hafnia (HfO₂) [Pca2₁, No. 29], complex of a fluorine-for-oxygen substitution and a fluorine-for-oxygen substitution, charge -1, spin 1/2, on the O site with 3 Hf at a mean 2.10 Å and the O site with 4 Hf at a mean 2.18 Å, about C1 symmetry, nucleus: Hf with 7 O at 2.03 to 2.27 Å, 5.87 Å from the atom with the most spin | HSE (remark: hardly checked against measurements for such a metal; this charge is never the stable one; the electron may be partly the host's own; the orbital term is left out, and may be large; the isotropic part lacks core polarization) | principal component of A(¹⁷⁷Hf) with the smallest absolute value 8.46 MHz | hafnium-177 hyperfine interaction tensor eigenvalue with the middle absolute value 8.83 MHz | ¹⁷⁷Hf principal hyperfine coupling constant (largest in magnitude) 9.64 MHz